Computed values

## HoTeH (P-6m2)
PET-OMat-S (machine-learned potential) results
remark: not the ground state; without LO-TO splitting
highest phonon wavenumber at q = 0 (without LO–TO splitting): 901 cm⁻¹

## CoPd2Cu3Sn6 (P3m1)
MACE-MPA-0 (machine-learned potential) results
remark: without LO-TO splitting
highest phonon wavenumber at q = 0 (without LO–TO splitting): 205 cm⁻¹

## ZrTeHI (R3m)
rVV10 results
remark: without LO-TO splitting
highest phonon wavenumber at q = 0 (without LO–TO splitting): 881 cm⁻¹

## PtZrSnSe6 (P312)
rev-vdW-DF2 results
remark: without LO-TO splitting
highest phonon wavenumber at q = 0 (without LO–TO splitting): 223 cm⁻¹

## Sr2Ni3O5 (Immm)
MACE-MPA-0 (machine-learned potential) results
remark: without LO-TO splitting
highest phonon wavenumber at q = 0 (without LO–TO splitting): 453 cm⁻¹

## Au5Cd4 (I4/mmm)
PET-MAD-S 1.6 (machine-learned potential) results
remark: without LO-TO splitting
highest phonon wavenumber at q = 0 (without LO–TO splitting): 128 cm⁻¹

## AgSbSeS (R3m)
PET-OMAD-S (machine-learned potential) results
remark: without LO-TO splitting
highest phonon wavenumber at q = 0 (without LO–TO splitting): 211 cm⁻¹

## CoCuIn (I4mm)
WC results
remark: without LO-TO splitting
highest phonon wavenumber at q = 0 (without LO–TO splitting): 224 cm⁻¹